Simulation summary

Mg3Ir [P63cm] (r2SCAN structure) was studied in HSE06 + Boltzmann transport with a constant relaxation time (remark: the same calculation in r2SCAN missed its lab check on Hall coefficients for a constant mean free path; the mean Hall coefficient's sign depends on the scattering that is assumed), where its ordinary low-field Hall coefficient R_H for B ∥ a at 295 K (negative for electrons) equals 0.186 ×10⁻¹⁰ m³/C, its ordinary part of the weak-field Hall coefficient at 295 K for H//c (R_H < 0 if electron-like) equals 3.38 ×10⁻¹⁰ m³/C and its direction-averaged initial slope dρ_H/dB of the ordinary Hall resistivity at 295 K (negative if electron-like) equals 1.25 ×10⁻¹⁰ m³/C. L12 YPd3 [Pm-3m] (r2SCAN structure) was studied in LAK + Boltzmann transport with a constant relaxation time (remark: the same calculation in r2SCAN missed its lab check on Hall coefficients for a constant mean free path), where its ordinary R_H at 295 K (low-field limit, negative if electron-like) equals 1.04 ×10⁻¹⁰ m³/C. Pd5InP [P4/mmm, no. 123] (crystal structure from r2SCAN) was studied in LAK + Boltzmann transport with a constant mean free path (remark: the same calculation in r2SCAN missed its lab check; a component's sign depends on the scattering that is assumed), where its ordinary low-field Hall coefficient R_H for B ∥ a at 295 K (negative for electrons) equals -2.12 ×10⁻¹⁰ m³/C, its ordinary part of the weak-field Hall coefficient at 295 K for H//c (R_H < 0 if electron-like) equals 4.22 ×10⁻¹⁰ m³/C and its direction-averaged initial slope dρ_H/dB of the ordinary Hall resistivity at 295 K (negative if electron-like) equals -0.003 ×10⁻¹⁰ m³/C. Within PBEsol + Boltzmann transport with a constant relaxation time, LuTl3 [Pm-3m, no. 221] (crystal structure from r2SCAN) (remark: the same calculation in r2SCAN missed its lab check on Hall coefficients for a constant mean free path) is found to have an ordinary R_H at 295 K (low-field limit, negative if electron-like) of -2.49 ×10⁻¹⁰ m³/C.